Co₃In₂O₈ in C2/m, No. 12 was studied in r²SCAN, where its calculated energy gap E_g in the insulating spin channel equals 1.63 eV.